1. CaSnB12 (space group Fm-3m), 119Sn Mössbauer spectrum: r²SCAN δ(Sn) relative to CaSnO<sub>3</sub> or SnO<sub>2</sub> 4.36 mm/s, electric quadrupole splitting at the tin nucleus 0.00 mm/s